{"compound": "Rh₄Nb₄SbAs₃", "space_group": "P4̄3m, No. 215", "method": "SOGGA", "computed band gap [eV]": 0.0}
{"compound": "CH₂N₄", "space_group": "P1, No. 1", "method": "HSE12", "computed band gap [eV]": 6.9}